## monoclinic C8H24Cl2N2O in #15
r2SCAN+rVV10 results
occupation n_2p per C atom: 3.1
VBM-referenced center of mass of the occupied C 2p partial DOS: -3.98 eV
occupation n_1s per H atom: 0.6
VBM-referenced center of mass of the occupied H 1s partial DOS: -4.84 eV
occupation n_2p per O atom: 5.0
VBM-referenced center of mass of the occupied O 2p partial DOS: -3.48 eV